compound; space group; case; functional; remark; result
Xe + Hg system (two neutral atoms in free space); -; spin treatment: unrestricted, state: lowest found; scalar-relativistic r2SCAN; -; "total spin squared ⟨S²⟩ at an interatomic distance of 0.9 Å 0.05; total spin squared ⟨S²⟩ at an interatomic distance of 1 Å 0.00; total spin squared ⟨S²⟩ at an interatomic distance of 1.1 Å 0.00; total spin squared ⟨S²⟩ at an interatomic distance of 1.2 Å 0.00; total spin squared ⟨S²⟩ at an interatomic distance of 1.3 Å 0.00; total spin squared ⟨S²⟩ at an interatomic distance of 1.4 Å 0.00"
Cu (111), bare; -; "reaction triazole → C2H3N3* (with its ring open; triazole = 1,2,4-triazole), in-plane cell area 0.88 nm²"; r2SCAN+rVV10; not checked against measurements; reaction energy with the products still adsorbed and the surface annealed, referenced to the separated reactants -1.31 eV
gaseous RuO4; -; name: ruthenium tetroxide; CCSD(T)//ωB97X-D3(BJ); not checked against measurements; "adiabatic ionization energy 12.39 eV; EA (adiabatic) 2.82 eV"
free-standing ZrO2 slab (parent phase: monoclinic P21/c, orientation: (010), cation layers: 6); -; 1 O replaced by 2 Cl apiece on each surface per 27 Å² cell; r2SCAN+rVV10; not checked against measurements; "mean QTAIM charge of the cations in cation plane 1 from the surface (top and bottom averaged) 2.55 e; mean QTAIM charge of the cations in cation plane 2 from the surface (top and bottom averaged) 2.67 e; mean QTAIM charge of the cations in cation plane 3 from the surface (top and bottom averaged) 2.67 e"
reaction Ti(Cp)* → Ti(cyclo[CCHCHCHCH])* + H* on Si-terminated C54-TiSi2(111); -; -; RPBE//rev-vdW-DF2; the barrier may be too low, as DFT didn't follow the whole path; intrinsic activation energy of the surface step, from the adsorbed reactant 2.12 eV
Hf(NMe2)4 adsorbed on amorphous Si3N4 with 4.3 NH2 and 4.3 NH per nm²; -; molecular adsorption, coverage 0.86 nm⁻²; r2SCAN+rVV10; "one small patch, and a learned potential made the glass; the surface is metastable, as it has a lower form; a bond of the surface opens"; "length of the shortest adsorbate-to-surface Hf-N bond 2.33 angstrom; length of the shortest adsorbate-to-surface N-Si bond 1.83 angstrom; largest change in Hf-N bond length on adsorption 0.329 angstrom; largest change in C-N bond length on adsorption 0.038 angstrom; largest change in C-H bond length on adsorption -0.013 angstrom"
Ga5Pd; I4/mcm; r2SCAN-relaxed structure; r2SCAN with spin–orbit coupling; -; "specific Sharvin conductance, (001) plane 0.548 ×10¹⁵ S/m²; specific Sharvin conductance, (100) plane 0.285 ×10¹⁵ S/m²; specific Sharvin conductance, (110) plane 0.277 ×10¹⁵ S/m²; specific Sharvin conductance, (101) plane 0.398 ×10¹⁵ S/m²; specific Sharvin conductance, (111) plane 0.364 ×10¹⁵ S/m²"
MoSi2; I4/mmm; C11b structure, in shear on (013) along [100], other stresses relaxed; r²SCAN; -; effective elastic constant of the slowest sound wave at shear strain γ = 17.5% 65.0 GPa
a single Ru adatom on Co(0001) with Zn in a quarter of its top layer; -; -; transition-state theory on r2SCAN+rVV10 with RPBE's prefactor; "not checked against measurements; the added element's arrangement is assumed"; "jump rate per path along the easiest diffusion direction at 25 °C 0.014 s⁻¹; jump rate per path along the easiest diffusion direction at 100 °C 9.7 s⁻¹; jump rate per path along the easiest diffusion direction at 250 °C 17000 s⁻¹; jump rate per path along the easiest diffusion direction at 400 °C 1.1e+06 s⁻¹"
amorphous gallium-zinc oxide (1:1 Ga:Zn); -; Ga atom (bonded to 4 O at 1.81 to 1.89 Å) (the lower in coupling of 2 such), pristine, quenched model 1; LAK on r2SCAN geometries; "such values missed their lab check; a learned potential made the glass"; nuclear quadrupole coupling constant C_Q of ⁷¹Ga 12.0 MHz
gas-phase reaction SiH3Me → SiH2Me + H; -; -; a collision-limit estimate on ωB97M(2)//PBE0-D3(BJ); not checked against measurements; "log10 of an upper bound on the high-pressure rate constant in s⁻¹ at 200 °C -25.7; log10 of an upper bound on the high-pressure rate constant in s⁻¹ at 300 °C -18.2; log10 of an upper bound on the high-pressure rate constant in s⁻¹ at 400 °C -12.9"
the gas-phase dissociative electron attachment e⁻ + ZnHMe → ZnMe⁻ + H; -; -; r2SCAN-D4//ωB97X-D3(BJ); not checked against measurements; 0 K thermochemical limit for the reaction 2.57 eV
ZnO; -; oxygen divacancy, overall spin moment 1 μB when the defect charge is +3, 0 μB when it is +2; HSE; "one charge is never the lowest (negative U); the pair isn't bound at some charges; such barriers missed their lab check, and real ones can be far lower"; "electron capture barrier from Marcus theory (initial charge state +3) 0.30 eV; classical hole capture barrier at charge +2 from the configuration coordinate diagram 0.10 eV; Marcus barrier for hole capture in charge state +2 0.09 eV"
monoclinic HfO2; P21/c; interstitial Ni, with the pure elements as reservoirs; HSE; "a lower state may be missing; a hybrid suits this metal reservoir poorly; not checked against measurements"; "defect formation energy with EF halfway between the VBM and CBM 1.49 eV; lowest-formation-energy charge state at midgap 1 e; defect formation energy ΔHD,q (q = +3, EF = EV) -4.48 eV; defect formation energy ΔHD,q (q = +2, EF = EV) -4.05 eV; defect formation energy ΔHD,q (q = +1, EF = EV) -1.35 eV; defect formation energy ΔHD,q (q = 0, EF = EV) 3.20 eV"
monoclinic (P21/c) Hf0.5Zr0.5O2 with Sb on 18.8% of the cation sites and compensating vacancies on 4.69% of the O sites; -; stress-free, one quasi-random Hf13Zr13Sb6O61 cell; GGA-PBEsol; -; "direction-averaged clamped-strain static permittivity 22.7; lowest principal static dielectric constant at constant strain 19.3; intermediate principal value of the clamped static dielectric tensor 22.7; largest principal static εr at constant strain 26.0"
gas-phase reaction Zn(nPr)Cl → ZnCl + nPr; -; -; ωB97M(2)//PBE0-D3(BJ); the same calculation in ωB97M-V missed its lab check; bond dissociation enthalpy (BDE) at 298 K 300.2 kJ/mol